{"compound": "Ba3In2SnBi6", "space_group": "P-3m1", "method": "r2SCAN+rVV10", "formation energy from the elements [eV/atom]": -0.51}
{"compound": "Y4As2TeSe", "space_group": "P2/m", "method": "r2SCAN+rVV10", "formation energy from the elements [eV/atom]": -1.87}